{"compound": "Mo1 O6 Re1", "space_group": "Pmm2", "system": "-1.5% uniaxial strain parallel to [010]", "method": "GGA-PBE", "electronic DOS in a window of about ±0.2 eV centered on the Fermi energy [states/eV per atom]": 0.149}
{"compound": "Ge1 O4 Zr1", "space_group": "P-4m2", "method": "GGA-PBE", "elastic stiffness coefficient c11 [GPa]": 229.5, "elastic stiffness coefficient c12 [GPa]": 232.7, "elastic stiffness coefficient c13 [GPa]": 70.29, "elastic stiffness coefficient c33 [GPa]": 164.7, "elastic stiffness coefficient c44 [GPa]": -160.5}
{"compound": "AlBN2", "space_group": "P3m1", "method": "DFT-LDA", "theoretical smallest direct gap [eV]": 1.163}
{"compound": "Hg6 S5 Se1", "space_group": "P-4m2", "system": "at the lattice parameters of Cd6S5Se", "method": "Stillinger-Weber (force field)", "elastic stiffness coefficient c44 [GPa]": 28.11, "Poisson's ratio (Voigt–Reuss–Hill average)": 0.346, "aggregate compressional wave velocity VP [km s⁻¹]": 3.537, "polycrystalline shear wave velocity [km s⁻¹]": 1.714, "Debye temperature ΘD from the average sound velocity [K]": 195.4}